First-principles data

When tetrakis(dimethylamido)molybdenum adsorbed on amorphous SiO₂ with 4.1 OH per 100 Å² of surface (in-plane cell area 1.45 nm²) is calculated with optB88-vdW//r2SCAN+rVV10 (remark: not checked against measurements; one patch of a glass that a learned potential made; the slab has a lower form), the molecular adsorption energy, E(surface + molecule) − E(surface) − E(molecule) is -1.58 eV.
We ran rev-vdW-DF2//r2SCAN+rVV10 on tricarbonyl(trimethylenemethane)ruthenium adsorbed on a full inhibitor layer of benzoic acid (bound by PhCOOH + NH2* → C7H5O2* + NH3; 4.3 per nm²), less one molecule per cell, on amorphous Si₃N₄ with 4.3×10¹⁴ cm⁻² NH₂ and 4.3×10¹⁴ cm⁻² NH (in-plane cell area 1.16 nm²) (remark: not checked against measurements; one patch of a glass that a learned potential made; the slab has a lower form) and found that its molecular adsorption energy, E(surface + molecule) − E(surface) − E(molecule) is -0.48 eV.
When Si2Cl6 adsorbed on a full inhibitor layer of aniline (bound by aniline → C6H6N* + ½ H2; 2.0 per nm²) on W(110) (clean surface) (in-plane cell area 1.48 nm²) is calculated with r2SCAN+rVV10 (remark: not checked against measurements), the molecular adsorption energy, E(surface + molecule) − E(surface) − E(molecule) is -2.43 eV.
When methoxytrimethylsilane adsorbed on Ru(0001) (clean surface) (in-plane cell area 1.01 nm²) is calculated with rev-vdW-DF2//r2SCAN+rVV10 (remark: this method missed its lab check on desorption), the molecular adsorption energy, E(surface + molecule) − E(surface) − E(molecule) is -0.74 eV.
When Mo(CO)6 adsorbed on a full inhibitor layer of 2,2,6,6-tetramethyl-3,5-heptanedione (enol) (bound by Hthd + OH* → C11H19O2* + H2O; 1.8 per nm²), less one molecule per cell, on amorphous Al₂O₃ with 7.2 OH per 100 Å² of surface (in-plane cell area 1.11 nm²) is calculated with rev-vdW-DF2//r2SCAN+rVV10 (remark: not checked against measurements; one patch of a glass that a learned potential made; the slab has a lower form), the molecular adsorption energy, E(surface + molecule) − E(surface) − E(molecule) is -0.56 eV.